transition-state theory on RPBE//r2SCAN+rVV10 gives the reaction O-H* + Ni(dmap)2 → O-Ni(dmap)* + Hdmap (first ligand exchange; dmap = 1-dimethylamino-2-propoxo) on α-cristobalite SiO₂(101) with single silanols (one OH per surface Si) at 4.9 per nm² (in-plane supercell area 1.63 nm²) (remark: r2SCAN+rVV10 missed its lab check on barriers; a lower path may exist; a spin crossing wasn't calculated) a log10 k_ads→TS (k in s⁻¹) at 100 °C of 3.1, a log10 k_ads→TS (k in s⁻¹) at 200 °C of 5.2, a log10 k_ads→TS (k in s⁻¹) at 300 °C of 6.6 and a log10 k_ads→TS (k in s⁻¹) at 400 °C of 7.5. RPBE on r2SCAN+rVV10 geometries gives a shorted capacitor of polar (Pca21) Hf0.5Zr0.5O2 (001) between W(110) electrodes (8 cation planes thick, ordered alloy, bcc W strained to fit the film, abrupt single-domain model, polarization counted from cubic fluorite, with V in place of all the outermost cations and 1/2 O added for each outermost cation at its top interface, polarized toward the top interface) (remark: not checked against measurements; sensitive to spin) an out-of-plane internal field E_int in the film (positive if parallel to the polarization) of 5.0 MV/cm.